Task: estimate the r²SCAN result for tetragonal Ti₂MnCoIr₂Ga₂ (P4̄m2).
Answer: plasma energy ħω_p 2.52 eV, RMS Fermi velocity 3.31 ×10⁵ m/s, ρλ 28.8 ×10⁻¹⁶ Ω m², lowest free-carrier plasma energy 2.46 eV, plasma frequency along the direction where it is highest 2.62 eV and ρλ along the most favorable axis 28.0 ×10⁻¹⁶ Ω m²

Q: What does r2SCAN+U+rVV10 give for tetragonal KLiMnI₄ (I4̄)?
A: The I-site Vzz is 20.2 ×10²¹ V/m², the iodine electric field gradient (EFG) asymmetry parameter is 0.17, the magnitude of the I quadrupole coupling constant is 336 MHz and the I NQR frequency ν_NQR (highest line) is 100 MHz.

Task: estimate the r²SCAN result for monoclinic RuSbTe (P2₁).
Answer: ∂Eg/∂p 11.9 meV/GPa, calculated volume deformation potential of the band gap aV -1.38 eV, calculated dE_g^dir/d ln V -0.84 eV and bulk modulus (K) 116 GPa

Task: estimate the r²SCAN result for monoclinic ScZn₂Si₂ (C2/m).
Answer: L* value 77, CIE 1976 a* coordinate 0.00, b* (CIELAB color) 2 and C* value in CIELAB color space 2

Task: estimate the r²SCAN result for orthorhombic FeTeS (Pmn2₁).
Answer: occupation n_3d per Fe atom 7.0, centroid of the occupied Fe 3d PDOS (E_VBM = 0) -1.46 eV, occupation n_5s per Te atom 1.8, centroid of the occupied Te 5s PDOS (E_VBM = 0) -12.12 eV, occupation n_5p per Te atom 3.9 and centroid of the occupied Te 5p PDOS (E_VBM = 0) -4.19 eV

Task: estimate the r²SCAN result for MnNi2Ga2 (P-3m1).
Answer: mean net atomic charge of Mn from Bader analysis 0.69 e, mean net atomic charge of Ni from Bader analysis -0.58 e and mean net atomic charge of Ga from Bader analysis 0.24 e

Task: estimate the r2SCAN+rVV10 shifted to the HSE06 gap result for monoclinic C₁₅H₁₁BrF₃NO₂S (P2₁).
Answer: index of refraction for 589 nm light polarized perpendicular to the bc-plane 1.69, refractive index for 589 nm light polarised parallel to the b-axis 1.71 and refractive index n in the crystallographic c direction at λ = 589 nm 1.87

Task: estimate the r2SCAN+rVV10 result for orthorhombic K₂SnI₄ (Cmmm).
Answer: me* 0.67 m_0